Computed values

| Formula | Symmetry | Case | Method | Remark | Result |
|---|---|---|---|---|---|
| hcp silver | - | substitutional Sb, 3.12% Sb substitution | PBEsol | - | density of states within about 0.4 eV of the Fermi level 0.283 states/eV per atom |
| perovskite LaNiO3 | R-3c | substitutional Be impurity at the Ni site, 12.5% Be substitution | PBEsol | - | density of states within about 0.4 eV of the Fermi level 0.291 states/eV per atom; spin polarisation near the Fermi level -14.68 %; net spin moment of the cell 2.406 μB; largest spin moment on one atom 0.382 μB |
| CoMgPd6 | P4/mmm | substitutional Cd impurity at the Pd site (next to 4 Mg and 8 Pd), sublattice concentration 1/24 | BEEF-vdW | - | density of states within about 0.4 eV of the Fermi level 1.003 states/eV per atom; spin polarisation near the Fermi level -36.15 %; net spin moment of the cell 11.96 μB; largest spin moment on one atom 2.026 μB |
| Co2Fe9Pt | P4/mmm | - | HSE06 | - | density of states within about 0.4 eV of the Fermi level 0.298 states/eV per atom; spin polarisation near the Fermi level -34.56 %; largest spin moment on one atom 3.179 μB |
| MgRhZnZr | F-43m | neutral Zn-site vacancy, 32-atom supercell | TASK | - | density of states within about 0.4 eV of the Fermi level 0.593 states/eV per atom |
| N8ScZr6 | Fm-3m | - | r²SCAN | doubtful | density of states within about 0.4 eV of the Fermi level 0.167 states/eV per atom |
| CoGa3Y4 | Pmm2 | neutral Co on the Ga site (site 2 of 3), 32-atom supercell | LDA | - | density of states within about 0.4 eV of the Fermi level 1.033 states/eV per atom |
| PdSeS | P3m1 | - | HSE06+D3(BJ) | - | density of states within about 0.4 eV of the Fermi level 0.244 states/eV per atom |
| IrNiV6 | Pm-3 | substitutional Co impurity at the Ir site, sublattice concentration 1/4 | PBEsol | - | density of states within about 0.4 eV of the Fermi level 1.061 states/eV per atom |
| Bi3Eu5 | P63/mcm | substitutional K impurity at the Eu site (8-fold site), sublattice concentration 1/20 | r²SCAN | - | density of states within about 0.4 eV of the Fermi level 3.572 states/eV per atom; spin polarisation near the Fermi level 99.41 %; net spin moment of the cell 136 μB; largest spin moment on one atom 7.034 μB |
| Mo2S8SnV | P3m1 | neutral Mo-site vacancy (site 1 of 2), 36-atom supercell | r²SCAN | - | density of states within about 0.4 eV of the Fermi level 0.168 states/eV per atom; spin polarisation near the Fermi level -5.00 %; net spin moment of the cell 3.053 μB; largest spin moment on one atom 1.072 μB |
| CoMoRuTi3 | P4mm | neutral Ti-site vacancy (next to 4 Co, 4 Ru and 6 Ti), 24-atom supercell | WC | - | density of states within about 0.4 eV of the Fermi level 0.907 states/eV per atom; spin polarisation near the Fermi level -1.28 %; net spin moment of the cell 0.996 μB; largest spin moment on one atom 0.362 μB |